{"formula": "the reaction Ir(MeCp)(cod)* → Ir(cyclo[C(CH2)CHCHCHCH])(cod)* + H* on Ir(111) precovered with 5.6 NH per nm²", "case": "1.61 nm² cell, cod: 1,5-cyclooctadiene", "xc": "harmonic transition-state theory on r2SCAN+rVV10//rev-vdW-DF2", "remark": "the same calculation in rev-vdW-DF2 missed its lab check on clean surfaces' barriers; the layer has a lower arrangement that the search missed; the barrier may be too high, as the path starts above the reactants' lowest state; the search may have missed a lower arrangement of the layer; may be too fast, as any rise to the separated fragments isn't counted", "log10 of the forward rate constant in s⁻¹ at 200 °C": 2.3, "log10 of the forward rate constant in s⁻¹ at 300 °C": 4.1, "log10 of the forward rate constant in s⁻¹ at 400 °C": 5.4}
{"formula": "Cl-transfer step from adsorbed RhCl(PF₃)₂ to the Rh(100) surface, RhCl(PF₃)₂* → Rh(PF₃)₂* + Cl*", "xc": "harmonic transition-state theory on optB88-vdW//rev-vdW-DF2", "remark": "the same calculation in rev-vdW-DF2 missed its lab check on barriers; a bond is so stretched that an adsorbate may be little more than its pieces; it probably has a faster way to split", "log10 of the forward rate constant in s⁻¹ at 200 °C": 9.7, "log10 of the forward rate constant in s⁻¹ at 300 °C": 10.1, "log10 of the forward rate constant in s⁻¹ at 400 °C": 10.4}
{"formula": "reaction MoCp(CO)2(NO)* → Mo(cyclo[CCHCHCHCH])(CO)2(NO)* + H* on Mo(321) precovered with 10.8 H per nm²", "case": "surface cell area 1.67 nm²", "xc": "harmonic transition-state theory on r2SCAN+rVV10//rev-vdW-DF2", "remark": "the same calculation in rev-vdW-DF2 missed its lab check on clean surfaces' barriers; an adsorbed state may be short-lived; may be too fast, as any rise to the separated fragments isn't counted", "log10 of the forward rate constant in s⁻¹ at 200 °C": -2.0, "log10 of the forward rate constant in s⁻¹ at 300 °C": 0.5, "log10 of the forward rate constant in s⁻¹ at 400 °C": 2.2}
{"formula": "HCOOH(a) → CHOH(a) + O(a) on Ru(0001) precovered with 2.9 trimethylenemethane/nm²", "case": "1.02 nm² cell, tmm: trimethylenemethane", "xc": "harmonic transition-state theory on rev-vdW-DF2", "remark": "this method missed its lab check on clean surfaces' barriers; the barrier may be too high, as the path starts above the reactants' lowest state", "log10 of the forward rate constant in s⁻¹ at 200 °C": 1.9, "log10 of the forward rate constant in s⁻¹ at 300 °C": 3.9, "log10 of the forward rate constant in s⁻¹ at 400 °C": 5.3, "decadic logarithm of the reactive sticking coefficient at 300 °C in the absence of blocking by the layer": -9.5}